Computed values

We ran rev-vdW-DF2 on the band of the Si-O stretch of O bonded to Si and Sn (mixed with the Sn-O stretch of O bonded to Si and Sn; one mode per cell) at the reacting site before the step Sn-O-H* + HfCl4 → Sn-O-HfCl3* + HCl (earlier: SnCl4 binds at O-H and loses Cl as HCl, then H2O replaces the grafted group's Cl with OH, releasing HCl (three times)) on OH-terminated α-cristobalite SiO2(101) with 4.9 single Si-OH groups per nm² (cell area 1.6 nm²) (remark: not checked against measurements) and found that its infrared intensity I⊥ (per cell, field perpendicular to the surface plane) is 420 km/mol.